| crystal | system | functional | remark | result |
|---|---|---|---|---|
| Cu(P(CH3)3)* → Cu* + P(CH3)3* on Cu(111) | - | r2SCAN+rVV10//rev-vdW-DF2 | the same calculation in rev-vdW-DF2 missed its lab check | activation barrier from the adsorbed reactant 0.63 eV |
| product complex for the gas-phase ligand-exchange reaction BCl3 + AlH3 → BHCl2 + AlH2Cl | singlet | PBE0-D3(BJ)//ωB97X-D3(BJ) | not checked against measurements | enthalpy at 298 K relative to the separated reactants -201.8 kJ/mol |
| O-terminated TiN(111) (1 ML of O on the sites of the next N layer, with H on one third of the O atoms) | C atom (bonded to O and 2 C, and to Ti of the surface) of intact adsorbed hexafluoroacetylacetone (enol), coverage 1.08 per nm² | PBEsol ΔSCF on r2SCAN+rVV10 geometries | its lab check passed, but had no case like this; an idealized termination; a bond of the surface opens | core-level C 1s binding energy (from the Fermi level, calibrated to one measured line) 285.67 eV |
| gas-phase dissociative ionization e⁻ + TiMeF2 → TiMeF⁺ + F + 2 e⁻ | - | B2GP-PLYP-D3(BJ)//ωB97X-D3(BJ) | not checked against measurements | thermochemical threshold energy at 0 K 13.69 eV |